With r2SCAN-D4//ωB97X-D3(BJ), we obtain for the gas-phase reaction CoCl₂ + N₂H₄ → Co(NH₂NH)Cl + HCl (remark: the same calculation in ωB97M-V missed its lab check on transition metals' reaction enthalpies) an enthalpy change from reactants to products at 298 K of 55.1 kJ/mol. Calculations on gaseous SiH3(StBu) (name: (tert-butanethiolato)silane) with ωB97M-V//ωB97X-D3(BJ) (remark: the ion is at best metastable) yield a Si 3p character of the excess-electron orbital in the relaxed anion of 41 %, a S 3p character of the excess-electron orbital in the relaxed anion of 26 %, a Si 3s character of the excess-electron orbital in the relaxed anion of 14 %, a H 1s character of the excess-electron orbital in the relaxed anion of 12 % and an excess-electron orbital RMS radius (optimised anion) of 2.3 Å. With HISS, we obtain for Mg at a substitutional site (Mg(Si)) in diamond cubic Si (space group Fd3̄m) (spin magnetic moments of 2 and 1 μB in charge states 0 and -1, respectively) (remark: the spin is unsure; the carrier changes its orbital on the way; such barriers missed their lab check, and real ones can be far lower) a ΔE_b for e⁻ capture (Marcus), initial charge state 0 of 0.58 eV and a Marcus-theory energy barrier to hole capture, initial charge -1 of 0.31 eV. Calculations on a Ru dopant on an Al site (Ru(Al)) in Al₅Y₃O₁₂ garnet (Wyckoff 16a site, 6-fold coordinated by O, mean neighbour distance 1.92 Å) with DD-RSH-CAM (remark: a further charge may be stable) yield a lower end of the stable charge-state range of -1 e. With r2SCAN+rVV10//rev-vdW-DF2, we obtain for the N(CH₃)₃ adlayer on the Al-terminated Al₃Ta(110) surface (supercell area of 1.4 nm²) (remark: not checked against measurements) an integral adsorption energy per adsorbate at 0.7 nm⁻² (negative if bound) of -1.17 eV, an integral adsorption energy per adsorbate at 1.4 nm⁻² (negative if bound) of -1.11 eV, an integral adsorption energy per adsorbate at 2.2 nm⁻² (negative if bound) of -1.04 eV and an integral adsorption energy per adsorbate at 2.9 nm⁻² (negative if bound) of -0.87 eV. Calculations on the gas-phase reaction BMe2(vinyl) → BMe2 + vinyl with a collision-limit estimate on ωB97M(2)//PBE0-D3(BJ) (remark: not checked against measurements) yield an upper-bound log10 k(p→∞) at 200 °C, with k in s⁻¹ of -33.7, an upper-bound log10 k(p→∞) at 300 °C, with k in s⁻¹ of -24.4 and an upper-bound log10 k(p→∞) at 400 °C, with k in s⁻¹ of -17.8. With r2SCAN, we obtain for an In atom (bonded to 5 O; 2.87 Å from the defect) at an O vacancy (charge +2; the missing O was bonded to 1 In, 1 Ga and 1 Zn; nearest metals Ga at 1.7 Å, Zn at 2.4 Å, In at 2.9 Å, Zn at 3.1 Å and In at 3.6 Å) in amorphous InGaZnO4 (cooled at 270 K/ps) (remark: not checked against measurements; a learned potential made the glass; the structure isn't a minimum in HSE06; without the cell's charged background, about 0.2 eV higher per unit of positive charge; with the core hole its sign may differ) an initial-state In 1s binding energy relative to the average for indium in the defect-free film of 0.16 eV and an In 1s binding energy shift in the initial-state approximation, relative to the same atom without the defect of -0.09 eV. With r2SCAN+rVV10, we obtain for benzene adsorbed on Mo(110), with half a layer of O in threefold hollows (2×1) (coverage 0.89 × 10¹⁴ cm⁻², molecular state) a surface distortion energy of 0.02 eV, a ΔE_def of the adsorbate of 0.01 eV, an interaction energy of adsorbate and substrate frozen in their adsorbed geometries of -0.78 eV and an E_c^nl contribution to E_ads of -0.47 eV.